InGaTe2, neutral In-on-Te antisite (InTe) (next to 3 Ga) in a sheet, 36-atom supercell, referenced to the pure elements
functional: PBE+D4
remark: doubtful: it includes the strain energy of another functional's geometry
energy of formation: 2.13 eV

YScInN3 [Imm2, #44], neutral Sc-on-In antisite (ScIn), 30-atom supercell, referenced to the pure elements
functional: DFT-LDA
remark: doubtful: it includes the strain energy of another functional's geometry
energy of formation: -4.43 eV

3C-SiC [F-43m], neutral C vacancy, 54-atom cell, Si-rich
functional: revPBE
remark: doubtful: it includes the strain energy of another functional's geometry
energy of formation: 3.95 eV

Cd2Hg2SeTe3 [R3m], neutral Te-on-Hg antisite (next to 3 Se and 1 Te), 32-atom cell, from the pure elements
functional: GGA-PBEsol
remark: doubtful: it includes the strain energy of another functional's geometry
energy of formation: 1.50 eV

w-BAs, neutral missing As atom (VAs), boron-rich, 36 atoms/cell
functional: GGA-PBEsol
energy of formation: 5.62 eV

HfTa2C3 [I4/mmm, #139], neutral Hf-on-Ta antisite (HfTa), 30-atom supercell, referenced to the pure elements
functional: GGA-PBEsol
energy of formation: -0.88 eV

Bi4SeS [P-3m1, #164], neutral missing Bi atom (VBi) (next to 3 Bi and 3 S), 36-atom supercell, referenced to the pure elements
functional: PBE+D3(BJ)
energy of formation: 0.99 eV

ZrO2 [Pbcn, #60], neutral missing Zr atom (VZr), zirconium-rich, 24 atoms/cell
functional: PET-OMat-S+D3(BJ) (machine-learned potential)
energy of formation: 17.31 eV

K2TaNbO6 [Pm, #6], neutral missing O atom (VO) (site 1 of 5), 30-atom supercell, referenced to the pure elements
functional: SevenNet-l3i5 (machine-learned potential)
energy of formation: 5.08 eV

MnAs2O6 [P-31m, #162], neutral Mn self-interstitial (Mn(i)), 27-atom supercell, referenced to the pure elements
functional: GGA-PBE
remark: doubtful
energy of formation: 2.03 eV

Zn3S2Se [R3m, #160], neutral missing Se atom (VSe), 24-atom supercell, referenced to the pure elements
functional: MACE-MPA-0 (machine-learned potential)
energy of formation: 3.48 eV

ScPb2NbO6 [Amm2, #38], neutral missing O atom (VO) (next to 1 Nb), 30-atom supercell, referenced to the pure elements
functional: GGA-PBE
remark: doubtful: it includes the strain energy of another functional's geometry
energy of formation: 4.89 eV